DFT results

RuCoAl2 [R-3m] by r2SCAN meta-GGA → DOS within ~0.4 eV of EF 0.551 states/eV per atom
Ge4H, 2D sheet, Br-terminated in place of the outermost H by HSE06 hybrid DFT → theoretical minimum direct band gap 0.841 eV
(100)-oriented NiCoSi4 surface [No. 12], 12.3 Å thick layer by DFT (PBEsol) → mean nearest-neighbour distance 2.280 Å, slab thickness d between the centres of the outermost atoms 10.59 Å, shortest interatomic distance 2.245 Å
(100)-oriented WTa surface [No. 12], 6.4 Å thick layer by DFT (PBEsol) → mean nearest-neighbour distance 2.659 Å, slab thickness d between the centres of the outermost atoms 4.775 Å, shortest interatomic distance 2.578 Å